| compound | symmetry | system | method | remark | result |
|---|---|---|---|---|---|
| non-crystalline In-Ga oxide of metal composition In:Ga = 3:1 | - | metal with a share of the trapped electrons at an O vacancy (charge 0) | DFT (r2SCAN) | such values missed their lab check; a learned potential made the glass; some sites may ionize in a larger cell; some sites aren't minima in HSE06 | magnitude of the ⁷¹Ga quadrupole coupling constant C_Q, averaged over 14 sites where the metal is Ga 17.2 MHz; lower end of the range of unsigned ⁷¹Ga quadrupole couplings C_Q at 14 such gallium sites 10.2 MHz; max abs(C_Q) of ⁷¹Ga for 14 sites with Ga as that atom 28.3 MHz; 1σ scatter in the magnitude of C_Q(⁷¹Ga) over 14 sites occupied by Ga 5.3 MHz |
| additional Cl atom in a-W$_2$N | - | energetically preferred site at half saturation, equilibrated with an ideal Cl$_2$ gas reservoir, averaged over cells | DFT (r2SCAN) | not checked against measurements; the glass itself settled at a site, which makes this unsure; a cell of the glass isn't fully settled; a most stable site has a host atom moved to another place, and a lower one may have been missed; a learned potential made the glass | log10 gas pressure (bar, 25 °C) 12.7; log10 gas pressure (bar, 100 °C) 12.1; log10 gas pressure (bar, 400 °C) 10.8 |
| w-aluminum nitride | - | Ca-for-Al substitution paired with a Li-for-Al substitution, charge -2, spin 1/2, about Cs symmetry, nucleus: Li with 4 N at 1.98 to 2.07 Å, part of the defect, 2.07 Å from the atom with the most spin | PBEsol on HSE06 geometries | - | a$_{iso}$(⁷Li) -2.96 MHz; dipolar HFCC A$_{dip}$ of ⁷Li (A∥ = A$_{iso}$ + 2A_dip) 1.82 MHz; e²qQ/h for ⁷Li -0.16 MHz; site spin magnetisation (Voronoi-cell integration) 0.005 electrons |
| Ir(hfac)(CO)$_2$* → Ir(hfac)(CO)* + CO* on Ir(111) with 15.5 Zn atoms nm⁻² preadsorbed | - | 1.61 nm² cell, hfac: hexafluoroacetylacetonate | rev-vdW-DF2 | this method missed its lab check on clean surfaces' barriers; it binds differently on the clean surface | coverage-induced shift of the transition-state energy from its clean-surface value, both relative to the gas phase 2.72 eV |
| trinickel silicide | Pm$\bar{3}$m | Os-for-Ni substitution, element-rich limits at μ$_i$ = μ$_i$(pure element) or where a vacancy formation energy reaches zero, other compounds neglected | PBEsol on r²SCAN geometries | not checked against measurements | dissolution energy of Os from bulk Os (Ni-rich) 1.41 eV; dissolution energy of Os from bulk Os (Si-rich) 0.71 eV |
| the reaction SiH3N(CH3)2* → N(CH3)2* + SiH3* on Ru/Si-terminated CsCl-type RuSi(110) precovered with 14.4 Si per nm² | - | 0.97 nm² cell | optB88-vdW//rev-vdW-DF2 | the same calculation in rev-vdW-DF2 missed its lab check on clean surfaces' barriers | transition-state energy relative to the adsorbed reactant 0.56 eV; transition-state energy referenced to the vapour-phase reactant -0.18 eV |
| a Ga vacancy near the interface of Al2O3 on Ga-terminated GaAs(001) | - | 6.1 Å into the GaAs from interface 1, the upper cation-terminated (001) face of GaAs against Al2O3, at a site bonded to 4 As | HISS | one site in one model; the defect moves or rebonds away from this site; not converged with the cell's size; a broken-symmetry spin state; the same calculation in HSE06 missed its lab check | Hubbard U of the defect level, U_eff, with q = 0 as the middle charge state -0.89 eV; Hubbard U of the defect level, U_eff, with q = -1 as the middle charge state 0.12 eV |
| hydroxylated rutile SnO$_2$(110) (4.7 terminal OH nm⁻², 4.7 bridging OH nm⁻²) | - | reaction O-H* + SnCl2 → O-SnCl* + HCl (first ligand exchange), cell cross-section 1.29 nm² parallel to the surface | transition-state theory on rev-vdW-DF2//r²SCAN+rVV10 | r2SCAN+rVV10 missed its lab check on barriers; a lower path may exist; other bonds change too; sensitive to the slab's thickness; the products lie above the transition state | log10 k (s⁻¹) for barrier crossing from the adsorbed state, 100 °C 1.5; log10 k (s⁻¹) for barrier crossing from the adsorbed state, 200 °C 3.9; log10 k (s⁻¹) for barrier crossing from the adsorbed state, 300 °C 5.4; log10 k (s⁻¹) for barrier crossing from the adsorbed state, 400 °C 6.6 |
| amorphous oxide with a metal composition of In:Ga:Zn = 2:1:3 | - | H atom (neighbours Zn at 1.64 Å (which has 3 O), Zn at 1.68 Å (3 O); nearest O at 2.86 and 2.89 Å) at an O vacancy holding two H (charge 0; as two H on metals; the missing O was bonded to 1 Ga and 3 Zn; nearest metals Zn at 1.9 Å, Zn at 2.0 Å, Zn at 2.5 Å, Ga at 3.2 Å and Zn at 3.3 Å) | HSE06 on r²SCAN geometries | such values missed their lab check, which had only other elements; a learned potential made the glass | ²H quadrupole coupling constant C_Q 0.056 MHz; asymmetry η$_Q$ of the quadrupole coupling tensor 0.73 |
| Ge(111), with one H on each top Ge atom | - | etch step (*Ge)SiH3 + HF(g) → *GeH + SiH3F(g) (HF breaking the last Si-Ge back bond), 1.25 nm² cell | HSE06-D3(BJ)//r²SCAN+rVV10 with a CCSD(T) cluster correction | r2SCAN+rVV10 missed its lab check on barriers | activation energy from the adsorbed state 1.78 eV; barrier height relative to the separated reactants 1.64 eV; transition-state energy relative to the adsorbed products 2.59 eV |
| tetragonal (P42/nmc) Hf0.5Zr0.5O2 with Er on 6.25% of the cation sites and compensating vacancies on 1.56% of the O sites | - | clamped to the polar phase's (001) plane at -2% biaxial strain, in its own lowest orientation, one quasi-random Hf15Zr15Er2O63 cell | DFT (LDA) | the same calculation in r2SCAN+rVV10 missed its lab check | relative energy (polar Pca2_1 film = 0) -10.1 meV per formula unit |
| α-cristobalite SiO2(101) with 4.9 single silanols per nm² | - | band of the antisymmetric C-H stretch of CH3 bonded to Si (6 modes per cell) at the reacting site before the step O-SiMe3* + AlMe2(OiPr) → O-AlMe(OiPr)* + SiMe4 (earlier: SiMe3(NMe2) binds at O-H and loses NMe2 as HNMe2), 1.6 nm² cell | r²SCAN+rVV10 | not checked against measurements | integrated IR absorption intensity per cell, polarised along the surface normal 17 km/mol |
| OH-terminated m-ZrO$_2$($\bar{1}$11) (4.5 bridging OH nm⁻²) | - | surface O atom (bonded to H and Zr, and to P of the adsorbate; 0.5 Å above the adsorbate-free surface's top heavy atom) beside reacted PCl3 (split into ClP (on O) and 2 × Cl (on Zr)), adsorbed at an areal density of 0.75/nm² | HSE06 ΔSCF on r²SCAN+rVV10 geometries | its lab check passed, but had no case like this; other products may be lower | E$_B$(O 1s) (adsorbate-free surface E$_{vac}$ = 0, calibrated to one experimental line) 537.79 eV; E$_B$(O 1s) − E$_B$(substrate O 1s) 3.15 eV |
| non-crystalline In-Zn oxide of metal composition In:Zn = 1:3 | - | O atom (bonded to 1 In and 3 Zn; 2.41 Å from the defect) at interstitial H (charge -1; as H on metal; nearest metals Zn at 1.6 Å, Zn at 1.7 Å, In at 3.0 Å, Zn at 3.0 Å and In at 3.1 Å) | LAK on r²SCAN geometries | such values missed their lab check; a learned potential made the glass; the structure isn't a minimum in HSE06; usually not the lowest form at this charge | NQCC C_Q for ¹⁷O -2.94 MHz |
| In-vacancy defect near the Al$_2$O$_3$–In$_{0.5}$Ga$_{0.5}$As(001) (cation-terminated) interface | - | 3.3 Å into the In0.5Ga0.5As from interface 2, the lower cation-terminated (001) face of In0.5Ga0.5As against Al2O3, at a site bonded to 4 As | TASK | one site in one model; the defect moves or rebonds away from this site; not converged with the cell's size; the same calculation in HSE06 missed its lab check | Hubbard U of the defect level, U_eff, with q = +2 as the middle charge state -1.50 eV |
| baddeleyite-type hafnium dioxide | - | Os-for-Hf substitution, charge +3, spin 1/2, about C1 symmetry, nucleus: O with 1 Os at 1.95 Å and 3 Hf at 2.23 to 2.37 Å, 1.95 Å from the atom with the most spin | hybrid DFT (HSE06) | - | p-orbital spin population in the atom's PAW sphere 0.030 electrons |